First-principles data

α-quartz SiO₂(0001) at a coverage of 9.7 F nm⁻², etch step (*O)SiF3 + ClF3(g) → *OClF2 + SiF4(g) (ClF3 breaking the last Si-O back bond; once the site has reacted with 1 HF), 1.44 nm² surface cell / HSE06-D3(BJ)//r²SCAN+rVV10 with a ωB97M-V cluster correction (remark: r2SCAN+rVV10 missed its lab check on barriers; a higher saddle may lie on the way; a lower path may exist; the saddle covers only a later part of the step; the saddle covers only part of the step) / reverse barrier (from the adsorbed products) 1.76 eV